Q: What does HSE give for an O vacancy in amorphous In-Sn oxide (In:Sn = 1:1) (remark: a learned potential made the glass; not checked against measurements; the RPA puts such levels lower in energy; some of its traps are shallow in r2SCAN, and may ionise in a larger cell)?
A: The standard deviation over sites of the transition level (+2/0) is 0.37 eV, the standard deviation over sites of the transition level (+2/0, after any downhill hop at each charge) is 0.23 eV and the standard deviation over sites of the transition level (+2/0, with both charges kept at one site) is 0.27 eV.